reaction Ru(dmbd)(CO)3* → Ru(CH3C(CH)C(CH2)CH3)(CO)3* + H* on Ru(10-15) precovered with 5.9 O per nm², 1.69 nm² cell, dmbd: 2,3-dimethylbutadiene by rev-vdW-DF2 (remark: this method missed its lab check on clean surfaces' barriers; the search may have missed a lower arrangement of the layer; the clean surface was searched harder than the layer; it binds differently on the clean surface) => ΔE_a,app (covered − clean), with gas-phase reference states 2.27 eV
Al(CH₃CH(CH₂)CH₃)Br₂ on an Al-terminated D0₂₃-ZrAl₃(110) slab by r²SCAN+rVV10//rev-vdW-DF2 (remark: the same calculation in rev-vdW-DF2 missed its lab check) => E_ads (negative if bound) -2.26 eV, ΔE_form (ref. Al(s), HBr(g), CH₄(g), H₂(g)) -1.63 eV
Ag (space group Fm3̄m, no. 225), vacancy-mediated migration of Al, on the Ag sublattice, in a pair with one Ag vacancy by PBEsol on r²SCAN geometries (remark: the same calculation in r2SCAN missed its lab check on differences between solutes) => activation energy of diffusion with equilibrium vacancies 1.62 eV, activation energy for diffusion with a frozen-in vacancy concentration 0.63 eV
AlN(0001) slab with its topmost Al atoms present as 75% Al–OH and 25% Al–H₂O, band of the Al-O stretch of OH2 bonded to Al (mixed with the motion of the slab's own bonds; 3 modes per cell), A_cell = 1.0 nm² by r²SCAN+rVV10 (remark: not checked against measurements; the slab has an unscreened polarization field; noisy force constants) => infrared intensity I_⊥ (per cell, field perpendicular to the surface plane) 9.5 km/mol
bare a-Al₂O₃ surface, C atom (bonded to 3 H and Si; one of 3 alike) of intact adsorbed SiMe3(NMe2), surface coverage 0.90 nm⁻² by r²SCAN on r²SCAN+rVV10 geometries (remark: one small patch, and a learned potential made the glass; at best metastable, as a reacted form is lower) => atoms-in-molecules (AIM) charge on C in the ground state -0.71 e, Bader charge on core-ionised C, counting the hole's positive charge -1.41 e, screening electrons gained by the adsorbate with the core hole (Bader count, which overstates charge transfer) 0.06, spread of the C 1s initial-state shifts across like atoms (highest minus lowest) 0.43 eV
Q³ α-cristobalite SiO₂(101) surface (4.9 SiOH nm⁻²), band of the bend of CH bonded to two C and Ir (mixed with the rock of CH2 bonded to two C; the 7th highest in wavenumber of 8 such; one mode per cell) at the reacting site after the step O-H* + Ir(EtCp)(cod) → O-Ir(cod)* + EtCpH (cod = 1,5-cyclooctadiene), A_cell = 1.6 nm² by r²SCAN+rVV10 (remark: not checked against measurements; the product may have lower forms) => infrared intensity I_⊥ (per cell, field perpendicular to the surface plane) 2.2 km/mol
initially bare TiN(100), after adding 8.4 Cl per nm², one impact of a neutral 25 eV Ar atom, incident along the normal, aimed at a point 0.1 Å from the highest atom, which is Cl, on a line that passes 0.10 Å from Cl 2.2 Å above the top and 0.10 Å from Ti at the top, slab at 0 K by r²SCAN molecular dynamics (remark: not checked against measurements; one trajectory, not a mean) => outgoing kinetic energy of the scattered argon projectile 1.78 eV, fraction of incident energy retained by the reflected Ar 7.1 %, angle of reflection θ_r of Ar relative to the normal 32 degrees, angle between the incident and final velocities of the scattered Ar 148 degrees
hydroxylated monoclinic HfO2(-111), with 2.3 terminal OH, 2.3 bridging OH and 2.3 H2O per nm², C atom (bonded to 3 H and C; one of 2 alike) of intact adsorbed iPrOH, coverage 0.76 per nm² by PBEsol ΔSCF on r²SCAN+rVV10 geometries (remark: its lab check passed, but had no case like this) => C 1s BE (vs. E_vac of the adsorbate-free surface, one-point calibration to experiment) 290.18 eV